DFT results

We ran PET-OMAD-S (machine-learned potential) on Cd2HgS2Se (Imm2) and found that its compression modulus is 56 GPa.

When W2Mo2GeSi7 (P4mm) is calculated with PET-OMat-S (machine-learned potential), the compression modulus is 202 GPa.

We ran SevenNet-0 (machine-learned potential) on SnGeSi2O8 (Pm) and found that its compression modulus is 245 GPa.

We ran MACE-MPA-0 (machine-learned potential) on Ag3Cu3AlSn (Pm) and found that its compression modulus is 90 GPa.

When Zn3MoN4 (Pmc2_1) is calculated with PET-OMAD-S (machine-learned potential), the compression modulus is 118 GPa.

When thortveitite-type Cd2As2O7 (C2/m) is calculated with PET-MAD-S 1.6 (machine-learned potential), the compression modulus is 104 GPa.

We ran PET-OMat-S (machine-learned potential) on SnSi5 (P3m1) (on the lattice of GeSi5) and found that its compression modulus is 103 GPa.

We ran PET-OMAD-S+D3(BJ) (machine-learned potential) on Ca3SiSe (Imma) and found that its compression modulus is 40 GPa.

When In7BP6As2 (Pm) is calculated with MACE-MPA-0+D3(BJ) (machine-learned potential), the compression modulus is 71 GPa.

When LiAgTa2O6 (R3) is calculated with MACE-MPA-0 (machine-learned potential), the compression modulus is 112 GPa.

When Sn5Ge2Si3 (R3m) is calculated with GFN1-xTB (tight binding), the compression modulus is 60 GPa.

When Mg3CdO4 (P2/m) is calculated with GGA-PBE, the compression modulus is 140 GPa.

We ran LDA on Cr (Im-3m) (remark: doubtful) and found that its compression modulus is 301 GPa. Experimentally, it has a bulk modulus of 160 GPa (bcc).

We ran r2SCAN+D3(BJ) on In2GaAlSb4 (Pmm2) and found that its compression modulus is 51 GPa.

We ran SevenNet-l3i5+D3(BJ) (machine-learned potential) on Pb2HfTiO6 (P4mm) and found that its compression modulus is 125 GPa.

We ran PET-OMat-S (machine-learned potential) on CoNi3Si2 (P-3m1) and found that its compression modulus is 212 GPa.

We ran GGA-PBE on YP (Fm-3m) and found that its compression modulus is 86 GPa.

When ZrSSe (P3m1) is calculated with PBE+D3(BJ), the compression modulus is 37 GPa.

When Sb2FeAlO6 (C2/m) is calculated with SevenNet-0 (machine-learned potential), the compression modulus is 130 GPa.

We ran MACE-MPA-0 (machine-learned potential) on ScGa3O6 (P-3m1) and found that its compression modulus is 174 GPa.

When FePd (R-3m) is calculated with MEAM (force field), the compression modulus is 169 GPa.

When Rh3Ge (Pm-3m) (on the lattice of Pd3Ge) is calculated with PET-OMat-S (machine-learned potential), the compression modulus is 155 GPa.

We ran SevenNet-0 (machine-learned potential) on Cs2LiAsBr6 (P4/mmm) and found that its compression modulus is 17 GPa.

We ran SevenNet-0 (machine-learned potential) on RuCoNiGe6 (P3m1) and found that its compression modulus is 112 GPa.